DFT results

When a neutral Zn vacancy defect (v_Zn) in La2Pd5Zn5 (No. 47) (Zn-rich) is calculated with r²SCAN, the defect formation energy is 1.19 eV.
When AlSnO3 (P-31m) is calculated with the study of doping limits (r2SCAN, against HSE06's band edges), the n-type pinning energy below the CBM is 0.00 eV and the p-type Fermi-level pinning energy above the valence-band maximum is 1.76 eV.
We ran r2SCAN+rVV10 on Er4BTe3 (No. 65) and found that its formation energy per atom is -1.28 eV/atom.
We ran r2SCAN+rVV10 on CaSnO2 (No. 59) and found that its formation energy per atom is -2.23 eV/atom.
We ran r²SCAN on ScNiZn (No. 62) and found that its volume is 15.3 Å³ per atom.
We ran r2SCAN+rVV10 on K2SnSe3(210) (No. 2) and found that its E_surf is 0.25 J m-2.
We ran r²SCAN on RbTiTaO5 (No. 62) and found that its magnetic moment is 0.00 μB/atom.
When Cu2HgIn2S5 (No. 20) is calculated with r²SCAN, the optical dielectric constant calculated with r2SCAN is 10.97.
When Zr4Ni2N (No. 227) is calculated with r²SCAN, the D_calc is 7.29 g/cm³, the energy relative to competing phases is 37 meV/atom, the cohesive energy (E_coh) is 6.09 eV/atom and the electronic density of states at the Fermi level N(EF) is 0.64 per eV per atom.
We ran r²SCAN on Sc2NiP (Amm2) and found that its volume is 16.7 Å³ per atom.
When ZrV2N(001) (No. 129) is calculated with r²SCAN, the E_surf is 1.47 J m-2.
We ran r²SCAN on Ti24Al8C16O (No. 156) (ISPIN = 1) and found that its volume is 12.6 Å³ per atom.
When Rb2InGe4As7(100) (No. 8) is calculated with r²SCAN, the E_surf is 0.24 J m-2.
We ran QSGW with the vertex on GaAl3As4 (P-43m) and found that its fundamental gap from vertex-corrected quasiparticle self-consistent GW is 2.22 eV and its minimum direct band gap from QSGW with vertex corrections is 2.49 eV. In the lab, Ga0.25Al0.75As (alloy, F-43m) shows a band gap of 2.0 eV (300 K, indirect, Schottky barrier photoresponse) and a smallest direct gap of 2.42 eV (300 K, Schottky barrier photoresponse).
When CaAgGa (P-6m2) is calculated with r²SCAN, the G is 28 GPa and the Young's modulus (Y) is 71 GPa.
When Ta2V3Mn (No. 166) is calculated with GGA-PBEsol, the volume is 14.1 Å³ per atom.